DFT results

compound; space group; functional; result
C10H5BrF6O3S; #2; r²SCAN+rVV10; "S 3p orbital occupancy per atom 1.4; occupied S 3p band center relative to the valence band maximum -7.45 eV; Br 4p orbital occupancy per atom 5.0; occupied Br 4p band center relative to the valence band maximum -2.03 eV; F 2p orbital occupancy per atom 5.0; occupied F 2p band center relative to the valence band maximum -6.29 eV"
PtIn4Ga; #141; r²SCAN; "Pt 5d orbital occupancy per atom 9.0; DOS-weighted average of E − E_F over occupied Pt 5d states -3.65 eV; In 5s orbital occupancy per atom 1.1; DOS-weighted average of E − E_F over occupied In 5s states -5.61 eV; In 5p orbital occupancy per atom 1.8; DOS-weighted average of E − E_F over occupied In 5p states -3.76 eV"
Sr2LaSnSe5; #36; r²SCAN+rVV10; "plasma energy ħω_p 1.82 eV; square root of the mean-square Fermi velocity 3.98 ×10⁵ m/s; figure of merit ρ_0λ 64.1 ×10⁻¹⁶ Ω m²; plasma frequency along the direction where it is lowest 0.18 eV; ħω_p (max) 2.57 eV; product of resistivity and electron mean free path along the most favourable axis 33.6 ×10⁻¹⁶ Ω m²"
K6NbP4; #186; r²SCAN+rVV10; atomic volume 32.1 Å^3/atom
Li2BaGeSe2S2; #5; r²SCAN; "average Bader charge of Li 0.89 e; average Bader charge of Ba 1.49 e; average Bader charge of Ge 1.27 e; average Bader charge of Se -1.08 e; average Bader charge of S -1.19 e"
SrCa2MoO6; #14; r²SCAN; "m_e* (10° from [100]) 1.1 mₑ; electron effective mass along b 1.3 mₑ; m_e* (10° from c*) 2.3 mₑ"
C11H8ClN3O; #2; r²SCAN+rVV10; "average Bader charge of C 0.38 e; average Bader charge of H 0.14 e; average Bader charge of O -1.23 e; average Bader charge of N -1.29 e; average Bader charge of Cl -0.25 e"
Sr3Rh4Si4; #71; r²SCAN; "reflectance at 450 nm 50 %; reflectance at 550 nm 55 %; reflectance at 633 nm 56 %; reflectance at 650 nm 56 %"
NiCu3Au4; #47; r²SCAN; atomic volume 14.3 Å^3/atom
LiCoC4O4; #215; r²SCAN; m_e* 4.60 mₑ
ZrTiGa; #129; r²SCAN; "ε_2^inter(0.5 eV) 25; ε_2^inter(0.75 eV) 21; ε_2^inter(1 eV) 31; ε_2^inter(1.25 eV) 29; ε_2^inter(1.5 eV) 24; ε_2^inter(2 eV) 16"
Pb2TcF8; #12; r²SCAN; net magnetization 0.00 μB/atom